First-principles data

| compound | space group | method | result |
|---|---|---|---|
| Ta4Nb2C3As3 | C2/c | r²SCAN | mean Bader charge on tantalum atoms 1.64 e; mean Bader charge on niobium atoms 1.44 e; mean Bader charge on carbon atoms -1.96 e; mean Bader charge on arsenic atoms -1.18 e |
| CrVO4 | P21 | r2SCAN+U | mean Bader charge on chromium atoms 1.93 e; mean Bader charge on vanadium atoms 2.37 e; mean Bader charge on oxygen atoms -1.08 e |